DFT results

r2SCAN gives a two-dimensional crystal of NbReS₂Te₂ (under an in-plane biaxial strain of +3.6%) a computed band-gap energy of 0.32 eV.
AM05 predicts that trigonal Au₆Cs₄S₅ (P31m, No. 157) ((0001) plane strained biaxially by +4.5%) has a computed band-gap energy of 2.28 eV.
revTPSS predicts that rhombohedral Cu₃SbSe₄ (R3m, No. 160) (at 4.5 GPa) has a computed band-gap energy of 0.00 eV. In the lab, Cu3SbSe4 (I-42m) at ambient pressure shows a band gap of 0.3 eV.
HSE06@PBE predicts that monoclinic AlGaIn₂N₄ (Pc, No. 7) ((001) plane strained biaxially by +0.8%) has a computed band-gap energy of 1.90 eV.
PBEsol gives orthorhombic NbO₆Rb₂Ta (Pmm2, No. 25) a computed band-gap energy of 2.15 eV.
r2SCAN predicts that MgPbBi2 (P4/mmm) (+2.4% biaxial strain in the (001) plane) has a computed band-gap energy of 0.00 eV.
revPBE+D3(BJ) gives t-Te ((101̄0) plane strained biaxially by +1.5%) a computed band-gap energy of 0.00 eV. In the lab, unstrained Te (hexagonal, P3121) shows a band gap of 0.33 eV.
HSE06@PBE predicts that trigonal Ba₃N₈O₆P₆ (P3̄, No. 147) (+1.5% shear deformation between [11̄00] and [112̄0]) has a computed band-gap energy of 6.00 eV.